Calculated properties

Formula	Space group	Case	Method	Result
Y6Pt5Au	Cmmm	197Au Mössbauer spectrum	DFT (r2SCAN)	QS(Au) -0.15 mm/s
AuF₁₆H₄Sb₂	No. 2	197Au Mössbauer parameters	r²SCAN+rVV10	QS(Au) -2.56 mm/s; principal component of the electric field gradient at the gold site -24.0 ×10²¹ V/m²; electric field gradient asymmetry η at the gold nucleus 0.17
CrIrRh	No. 107	193Ir Mössbauer parameters	DFT (r2SCAN)	QS(Ir) 0.84 mm/s; principal component of the electric field gradient at the iridium site 5.30 ×10²¹ V/m²; electric field gradient asymmetry η at the iridium nucleus 0.42
Pb2BiAuTe2S3	Pmmn	197Au Mössbauer spectrum	r²SCAN+rVV10	QS(Au) 3.20 mm/s; principal component of the electric field gradient at the gold site 29.5 ×10²¹ V/m²; electric field gradient asymmetry η at the gold nucleus 0.37
SrPdAuGa2	I-4m2	197Au Mössbauer spectrum	DFT (r2SCAN)	QS(Au) 1.04 mm/s; principal component of the electric field gradient at the gold site 9.81 ×10²¹ V/m²; electric field gradient asymmetry η at the gold nucleus 0.00
AuIn₂Te	No. 166	197Au Mössbauer parameters	r²SCAN+rVV10	QS(Au) 0.30 mm/s; principal component of the electric field gradient at the gold site 2.82 ×10²¹ V/m²; electric field gradient asymmetry η at the gold nucleus 0.01
As₂AuSm	No. 62	197Au Mössbauer parameters	DFT (r2SCAN)	QS(Au) 1.27 mm/s; principal component of the electric field gradient at the gold site 12.0 ×10²¹ V/m²; electric field gradient asymmetry η at the gold nucleus 0.08
Y4AuS2	Cmcm	197Au Mössbauer spectrum	DFT (r2SCAN)	QS(Au) -2.63 mm/s; principal component of the electric field gradient at the gold site -22.6 ×10²¹ V/m²; electric field gradient asymmetry η at the gold nucleus 0.79
AuLaMg₂Sn	No. 107	197Au Mössbauer parameters	DFT (r2SCAN)	QS(Au) -1.15 mm/s; principal component of the electric field gradient at the gold site -10.8 ×10²¹ V/m²; electric field gradient asymmetry η at the gold nucleus 0.00
AuBaBi	No. 109	197Au Mössbauer parameters	r²SCAN+rVV10	QS(Au) 4.11 mm/s; principal component of the electric field gradient at the gold site 38.8 ×10²¹ V/m²; electric field gradient asymmetry η at the gold nucleus 0.00
Al₃Au₆Sr₂	No. 167	197Au Mössbauer parameters	DFT (r2SCAN)	QS(Au) 2.51 mm/s; principal component of the electric field gradient at the gold site 22.1 ×10²¹ V/m²; electric field gradient asymmetry η at the gold nucleus 0.65
Ir₂Mg₂RhY₃Zn	No. 38	193Ir Mössbauer parameters	DFT (r2SCAN)	QS(Ir) 2.47 mm/s; principal component of the electric field gradient at the iridium site 15.4 ×10²¹ V/m²; electric field gradient asymmetry η at the iridium nucleus 0.47
AuC₂InZr₄	No. 187	197Au Mössbauer parameters	DFT (r2SCAN)	QS(Au) -3.18 mm/s; principal component of the electric field gradient at the gold site -30.0 ×10²¹ V/m²; electric field gradient asymmetry η at the gold nucleus 0.00
Ag3Au2Ga3	Cmcm	197Au Mössbauer spectrum	DFT (r2SCAN)	QS(Au) 1.23 mm/s; principal component of the electric field gradient at the gold site 10.5 ×10²¹ V/m²; electric field gradient asymmetry η at the gold nucleus 0.82
FeIrRuV	No. 47	193Ir Mössbauer parameters	DFT (r2SCAN)	QS(Ir) 2.50 mm/s; principal component of the electric field gradient at the iridium site 16.0 ×10²¹ V/m²; electric field gradient asymmetry η at the iridium nucleus 0.31
As₂AuBa₆P	No. 14	197Au Mössbauer parameters	r²SCAN+rVV10	QS(Au) -6.33 mm/s; principal component of the electric field gradient at the gold site -59.6 ×10²¹ V/m²; electric field gradient asymmetry η at the gold nucleus 0.08
Al₃Ir₂	No. 164	193Ir Mössbauer parameters	DFT (r2SCAN)	QS(Ir) -0.30 mm/s; principal component of the electric field gradient at the iridium site -1.91 ×10²¹ V/m²; electric field gradient asymmetry η at the iridium nucleus 0.00
IrPt₂Zn₄	No. 65	193Ir Mössbauer parameters	DFT (r2SCAN)	QS(Ir) -2.12 mm/s; principal component of the electric field gradient at the iridium site -12.7 ×10²¹ V/m²; electric field gradient asymmetry η at the iridium nucleus 0.71
YRh2IrGa4	R-3m	193Ir Mössbauer spectrum	DFT (r2SCAN)	QS(Ir) -0.41 mm/s; principal component of the electric field gradient at the iridium site -2.66 ×10²¹ V/m²; electric field gradient asymmetry η at the iridium nucleus 0.00
Au₂Ba₃Ga₂	No. 71	197Au Mössbauer parameters	DFT (r2SCAN)	QS(Au) -3.17 mm/s; principal component of the electric field gradient at the gold site -29.1 ×10²¹ V/m²; electric field gradient asymmetry η at the gold nucleus 0.40
Ir₂Te₃	No. 167	193Ir Mössbauer parameters	DFT (r2SCAN)	QS(Ir) 0.68 mm/s; principal component of the electric field gradient at the iridium site 4.38 ×10²¹ V/m²; electric field gradient asymmetry η at the iridium nucleus 0.00
CrIr₂Rh₆	No. 12	193Ir Mössbauer parameters	DFT (r2SCAN)	QS(Ir) -0.33 mm/s; principal component of the electric field gradient at the iridium site -1.97 ×10²¹ V/m²; electric field gradient asymmetry η at the iridium nucleus 0.71
AgAuCaPd	No. 119	197Au Mössbauer parameters	DFT (r2SCAN)	QS(Au) 2.00 mm/s; principal component of the electric field gradient at the gold site 18.9 ×10²¹ V/m²; electric field gradient asymmetry η at the gold nucleus 0.00
Au₂Pd₅Y	No. 55	197Au Mössbauer parameters	DFT (r2SCAN)	QS(Au) -0.93 mm/s; principal component of the electric field gradient at the gold site -8.55 ×10²¹ V/m²; electric field gradient asymmetry η at the gold nucleus 0.36